Simulation summary

Compound; Space group; Case; Functional; Remark; Result
otherwise hydrogen-covered Si0.25Ge0.75(001)-(2×1) surface; -; reaction Cl* + H* → HCl(g) (recombinative desorption) at the two atoms of one dimer (Si-Cl and Si-H), A = 2.51 nm² per surface cell; transition-state theory on r2SCAN+rVV10; "this method missed its lab check on barriers; one random arrangement of the alloy; the products lie above the transition state"; "base-10 logarithm of the barrier-crossing rate constant in s⁻¹ at 300 °C -10.2; base-10 logarithm of the barrier-crossing rate constant in s⁻¹ at 400 °C -6.6; base-10 logarithm of the barrier-crossing rate constant in s⁻¹ at 500 °C -3.9"
rhodium silicide; Pnma; platinum substituting for rhodium (Pt_Rh); RPBE + defect scattering theory; "not checked against measurements; only the initial slope, as a whole at.% may add far less; may not be converged with the cell's size"; average residual resistivity per at.% over crystal directions, dilute limit 38.5 μΩ cm per at.%
reaction ZrOBr2(g) + e⁻ → ZrOBr⁺(g) + Br(g) + 2e⁻; -; -; CCSD(T)//ωB97X-D3(BJ); not checked against measurements; thermochemical reaction threshold ΔE(0 K) 11.55 eV
initially bare wurtzite ZnO(10-10) with 0.7 O/nm² each replaced by 2 Cl; -; surface area of 1.34 nm² per cell; r2SCAN+rVV10; from a provisional projection; "average Zn-O back-bond ICOHP before surface modification (bonds that stay intact, surface Zn that receives 1 added Cl) -2.12 eV; mean ICOHP of remaining zinc–oxygen back bonds after the modification at surface Zn attached to 1 added Cl -2.14 eV"
clean Si0.5Ge0.5(001)-2×1; -; band of the Si-H stretch of SiH bonded to two Ge and Si (one mode per cell) at the reacting site after the step GeH4(g) → GeH3* + H* (at the two atoms of one dimer (bare Si and bare Si)), 2.5 nm² cell; GGA-PBEsol; the product may have lower forms; wave number (harmonic) 2087 cm⁻¹
TaO(OH)2⁺ + OH + 2e⁻ channel in electron ionization of gas-phase TaO(OH)3; -; -; CCSD(T)//ωB97X-D3(BJ); not checked against measurements; thermochemical reaction threshold ΔE(0 K) 13.26 eV
single gas-phase pair of neutral Pd and Hg atoms; -; lowest state found, referenced to the free atoms; scalar-relativistic ωB97M-V; not checked against measurements; "interatomic potential energy U(r) at r = 0.4 Å 8198.3 eV; interatomic potential energy U(r) at r = 0.45 Å 5710.2 eV; interatomic potential energy U(r) at r = 0.5 Å 4099.5 eV; interatomic potential energy U(r) at r = 0.6 Å 2266.1 eV; interatomic potential energy U(r) at r = 0.7 Å 1306.2 eV; interatomic potential energy U(r) at r = 0.8 Å 768.5 eV"
fluorinated monoclinic-phase ZrO2(-111) in a rearranged configuration carrying F, with O atoms replaced at an areal density of 3.0 nm⁻², each by 2 F; -; surface area of 1.33 nm² per cell; r2SCAN+rVV10; "a rebuilt layer, which a real surface needn't reach; from a provisional projection"; "⟨ICOHP⟩ before modification (intact back bonds to F and O, surface Zr receiving 1 added F) -3.94 eV; mean back-bond ICOHP after the modification step for surface zirconium bearing 1 added F (intact bonds to fluorine and oxygen only) -3.93 eV"